Calculated properties

HSE06 ΔSCF on r2SCAN geometries run on amorphous ternary oxide containing indium and gallium in a mole ratio of 3 to 1, In atom (neighbours O at 2.12, 2.13, 2.13, 2.19, 2.25 and 2.28 Å; nearest metal In at 3.19 Å), defect-free, melt-quenched sample 3 (remark: not checked against measurements; a learned potential made the glass) finished: core-electron binding energy shift ΔCEBE of In 3d from the In mean in the defect-free film = -0.33 eV
r2SCAN+rVV10 run on HF adsorbed on clean Ge(100)-(2×2), primitive cell, buckled dimers, undissociated, 0.78 molecules/nm² finished: energy cost of deforming the surface to its adsorbed geometry = 0.03 eV, E_def(adsorbate) = 0.01 eV, interaction energy between the distorted adsorbate and distorted surface = -0.36 eV, E_ads,nl (nonlocal dispersion part of the adsorption energy) = -0.06 eV, ZPE change on adsorption = 0.04 eV, maximum harmonic frequency of the adsorbate = 3614 cm⁻¹
r2SCAN run on CoSi2 (cobalt disilicide) (space group Fm-3m), freestanding [110]-oriented nanowire, 0.62 nm in diameter,, Co3Si6 per period, 9 atoms in total (remark: magnetic here, unlike the bulk, perhaps spuriously) finished: mean bond-length relaxation (d_relaxed − d_ideal)/d_ideal from the ideal cut = -1.4 %, maximum wire width measured from nucleus to nucleus = 4.8 Å
LAK on r2SCAN geometries run on amorphous InGaZnO4 of low density (5.53 g/cm³), Zn atom (bonded to 4 O at 1.96 to 2.06 Å), defect-free, quenched sample 6 (remark: such values missed their lab check; a learned potential made the glass) finished: ⁶⁷Zn NMR quadrupolar coupling parameter C_Q = 23.1 MHz
r2SCAN run on AlN:As (wurtzite, 4.17% of anion sites substituted), relaxed lattice, Al48N46As2 simulation cell finished: stiffened longitudinal acoustic velocity along c = 10.88 km/s
DD-r2SCAN run on corundum (aluminum(III) oxide), Ga-for-Al substitution (GaAl), charge-state-specific ground-state geometry (remark: not checked against measurements) finished: lowest principal elastic dipole moment at charge 0 (positive sign: defect expands the lattice) = 4.1 eV, middle principal value of the elastic dipole tensor Pij at q = 0 (positive = expands the crystal) = 5.1 eV, largest principal value of the elastic dipole tensor in charge state 0 (positive for lattice expansion) = 5.1 eV
r2SCAN+rVV10 run on amorphous sp²-bonded BN, reaction B-N + HF → B-F + H-N of one molecule with one B-N bond, at one 1.46 Å bond picked for a low transition state, with the attacked B bonded to 3 N, and the leaving N to 3 B at angles of 95° and 139° to the bond (remark: the glass is a bond-switching model) finished: ZPE correction to the energy of the unreacted molecule next to the bond (relative to the free gas and bare glass) = 0.05 eV
RPBE on rescaled rev-vdW-DF2 geometries run on subsurface interstitial O under the Ru(0001) surface, the most weakly bound atom of an adsorbed layer of 5.2 O atoms/nm² (3 per cell), with the others left on the surface, most stable site up to 2.15 Å deep (remark: the same calculation in rev-vdW-DF2 missed its lab check on pure metals) finished: energy relative to adsorbed O = 3.22 eV
rev-vdW-DF2 run on CH2CH* + O* → CH2C* + OH* on Mo(110) (remark: not checked against measurements) finished: ΔrE for separately adsorbed species = 0.90 eV
HSE06//r2SCAN+rVV10 run on single Si adatom on bare Si(100), with buckled dimers (p(2×2)) (remark: the same calculation in r2SCAN+rVV10 missed its lab check on barriers; probably depends on the cell's size) finished: activation energy for adatom hopping along the easiest direction = 0.768 eV, Ed (hopping, second easiest direction) = 1.288 eV
r2SCAN-D4/SMD//B3LYP-D4 run on reaction of NH2O⁻(aq) with the low-k SiOCH model cluster SiF3-CH3 that cleaves the Si–C bond, 3 extra explicit H2O, [etchant] = 1 M, associative pathway (remark: this method missed its lab check; the change with temperature is unreliable) finished: lg(k/s⁻¹) per bond from Eyring theory at 80 °C and c(etchant) = 1 mol/L = -5.3
HSE06-D3(BJ)//r2SCAN+rVV10 run on amorphous TiO2 surface bearing 4.1 OH groups per nm², reaction C6H11O* + H2O → C6H12O + OH* at a full inhibitor layer of 3-hexyne (bound by hexyne + H* → C6H11*; 2.7 per nm²), A = 1.46 nm² per cell (remark: r2SCAN+rVV10 missed its lab check on layers' densities and losses; one patch of a glass that a learned potential made) finished: Ea from the adsorbed state = 0.98 eV, transition-state energy relative to the separated reactants = 0.21 eV, ΔE, separated reactants → adsorbed products = -0.07 eV, overall reaction energy, separated reactants to separated products = 0.56 eV, gaseous product desorption energy = 0.63 eV
ωB97X-D3(BJ) run on gaseous MoHCl, name: chlorohydridomolybdenum finished: R_Mo–H = 1.708 Å, R_Mo–Cl = 2.269 Å, bond angle ∠(Cl–Mo–H) = 114 degrees
r2SCAN+rVV10 run on atomic S adsorbed on α-cristobalite SiO2(101) with 2.4 OSiMe3 and 2.4 OH per nm², adsorbate surface density 0.61 × 10¹⁸ m⁻² (remark: distant slab atoms move, so it may depend on the cell's size; one of several forms of this termination; at best metastable, as a reacted form is lower in r2SCAN+rVV10) finished: Bader charge on the adsorbate (net, positive for electron loss) = -0.13 e, vacuum level shift upon adsorption = -0.06 eV, unsigned net spin moment of the adsorbate by Hirshfeld population analysis = 0.00 μ_B
harmonic transition-state theory on r2SCAN+rVV10//rev-vdW-DF2 run on CH4(ads) → CH3(ads) + H(ads) on Si-terminated NbSi2(10-12) (remark: the same calculation in rev-vdW-DF2 missed its lab check on barriers; the surface itself rearranges) finished: log10 of the forward rate constant in s⁻¹ at 200 °C = 0.9, log10 of the forward rate constant in s⁻¹ at 300 °C = 2.4, log10 of the forward rate constant in s⁻¹ at 400 °C = 3.5, base-10 logarithm of the per-site reverse rate constant in s⁻¹ at 300 °C and unit coverages = -0.1, log10 γ at 300 °C, γ = reaction probability per gas-surface collision = -9.0
r2SCAN + T-matrix and Boltzmann transport run on wurtzite ZnO (space group P63mc), Ti on Zn's site, charge +2, no free-carrier scattering, 1e20 defects/cm³, averaged over directions (remark: this method missed its lab check on dopants that give free carriers; the defect's scattering is probably a little low) finished: LTC at room temperature with the defect modelled solely by changes in interatomic force constants = 37.0 W/mK
ωB97M-V/SMD//B3LYP-D4 run on intermediate in the aqueous cleavage of the Si-Cl bond of SiCl2(OH)-Cl by HF, 3 further explicit waters, etchant at 1 mol/L, associative path; at this point: adduct finished: Si–Cl(leaving group) Wiberg bond index = 0.59, IAO net charge q(Si) of the central atom = 1.48 e, leaving Cl atom charge (IAO) = -0.53 e, WBI of the newly formed Si–F bond = 0.49
B2GP-PLYP-D3(BJ)//ωB97X-D3(BJ) run on gas-phase dissociative electron attachment e⁻ + SiCl2(NEtMe) → SiCl2⁻ + NEtMe (remark: not checked against measurements) finished: thermodynamic threshold (T = 0 K) = 1.15 eV
r2SCAN run on Al3Sc (scandium trialuminide) (space group Pm-3m), Ge diffusing by the vacancy mechanism, substituting for Al, as a complex with a vacant Al site finished: QTAIM (Bader) net atomic charge of Ge at the saddle point = -1.38 e, transition-state germanium magnetic moment = 0.0 μ_B, relaxation volume ΔV_rel at the transition state = 1.9 Å³, d_min(Ge-Sc) at the TS = 2.83 Å, d_min(Ge-Al) at the TS = 2.89 Å
r2SCAN+rVV10 run on freestanding (011)-oriented HfO2 thin film 8 cation layers thick, cut from the ferroelectric orthorhombic Pca2_1 phase, polarization axis c, +3% applied biaxial strain, 1 OH⁻ bound to the positively poled surface and as many H⁺ to the negatively poled one per 39 Å² cell (remark: not checked against measurements) finished: polar displacement at the film centre normalised to bulk, projected on the bulk polarisation direction = 112 %, mid-film cation–anion polar displacement (in-plane magnitude) = 0.202 Å, polar cation shift u⊥ w.r.t. anions (film center, toward the + face) = 0.203 Å
ωB97M-V//ωB97X-D3(BJ) run on TaFCl2⁺ formation from gaseous TaF2Cl2⁺ by neutral loss of F (remark: not checked against measurements) finished: energy change on dissociation at 0 K = 6.19 eV
harmonic transition-state theory on optB88-vdW//rev-vdW-DF2 run on elementary step Al(CH3CH(CH2)CH3)2* + TiBr4* → Al(CH3CH(CH2)CH3)2Br* + TiBr3* over Al3Ti(110) with Al termination (remark: the same calculation in rev-vdW-DF2 missed its lab check on barriers; the program warned about an electronic state; close to its periodic image, so may depend on the cell's size; further bonds break past the saddle) finished: log10 of the forward rate coefficient in s⁻¹ per surface site at 200 °C, for unit coverages of the reactants = 6.9, log10 of the forward rate coefficient in s⁻¹ per surface site at 300 °C, for unit coverages of the reactants = 7.7, log10 of the forward rate coefficient in s⁻¹ per surface site at 400 °C, for unit coverages of the reactants = 8.3, base-10 logarithm of the per-site reverse rate constant in s⁻¹ at 300 °C and unit coverages = 10.3
optB88-vdW//rev-vdW-DF2 run on the reaction Rh(acac)(cod)* → Rh(cyclo[CH2CH2CHCHCH2CHCHCH])(acac)* + H* on Rh(111) precovered with 3.8 NH per nm², 1.57 nm² cell, acac: acetylacetonate, cod: 1,5-cyclooctadiene (remark: the same calculation in rev-vdW-DF2 missed its lab check on clean surfaces' barriers) finished: activation energy (Ea) relative to the adsorbed reactant state = 1.06 eV, ΔETS relative to the clean surface (gas-phase reference for both) = 0.89 eV
harmonic transition-state theory on RPBE//rev-vdW-DF2 run on dissociation of adsorbed AlClF2 into adsorbed AlF2 and Cl on the Al/Co-terminated CoAl(110) surface finished: log10 of the forward rate constant in s⁻¹ at 200 °C = 11.6, log10 of the forward rate constant in s⁻¹ at 300 °C = 11.8, log10 of the forward rate constant in s⁻¹ at 400 °C = 12.0, base-10 logarithm of the per-site reverse rate constant in s⁻¹ at 300 °C and unit coverages = 10.2, log10 γ at 300 °C, γ = reaction probability per gas-surface collision = 0.0